Calculated properties

We ran HSE on Pb5C4Ge (I-4m2, #119) (+0.5% (001) biaxial strain) and found that its volume is 21 Å³ per atom.
We ran HSE03 on silver tin telluride (AgSn2Te3) (Immm, #71) and found that its bulk modulus is 49 GPa.
We ran HISS on the Co-Ni-Ga compound CoNi2Ga (P4/mmm, #123) (remark: doubtful: the cell isn't fully relaxed) and found that its lowest optical phonon at the zone centre (negative if imaginary) is 164.4 cm⁻¹.
When lanthanum nickel indium carbide (La2NiInC) (P4/mmm, #123) is calculated with r²SCAN, the volume is 23 Å³ per atom.
We ran PET-OMat-S (machine-learned potential) on lithium nitride (LiN3) (C2/m, #12) and found that its energy of formation is -0.2 eV per atom. As measured, it has a formation enthalpy of 10.8 kJ/mol (298 K).
When the Pd-Au-Sn compound PdAuSn (I4mm, #107) is calculated with HISS (remark: without LO-TO splitting), the top optical phonon is 149 cm⁻¹.
When CaCdOS (P63mc, #186) is calculated with MACE-MPA-0+D3(BJ) (machine-learned potential), the elastic constant C44 is 25.93 GPa, the Poisson's ratio (Hill average) is 0.320, the longitudinal speed of sound in a polycrystal is 5.095 km/s, the transverse speed of sound in a polycrystal is 2.623 km/s and the elastic Debye temperature is 325.5 K.
When rubidium magnesium arsenide (RbMgAs) (P4/nmm, #129) is calculated with PET-OMat-S (machine-learned potential), the shear modulus (Hill average) is 15.29 GPa, the Young's modulus (Hill average) is 37.27 GPa, the elastic constant C11 is 56.10 GPa, the elastic constant C12 is 9.85 GPa, the elastic constant C13 is 12.47 GPa and the elastic constant C33 is 26.94 GPa.
We ran r²SCAN on hexagonal-diamond Ge (uniaxial [1-100] strain of +2%, laterally clamped) and found that its energy relative to the unstrained cell is 4.079 meV/atom and its uniaxial stress, positive in tension is 2.836 GPa.
We ran PET-OMAD-S (machine-learned potential) on Li2GeS3 (Imm2) (remark: without LO-TO splitting) and found that its top optical phonon is 427 cm⁻¹.
When RbAgAlF6 (C2) is calculated with SevenNet-l3i5 (machine-learned potential) (remark: doubtful), the volume is 18 Å³ per atom.
We ran r²SCAN on MgAl2O4 (Imma) and found that its calculated smallest direct gap is 5.655 eV.